| crystal | system | functional | electron affinity [eV] |
|---|---|---|---|
| Bi₂S₃Sb₂SeTe₂ | free-standing 2D crystal | HSE06@PBE | 4.5 |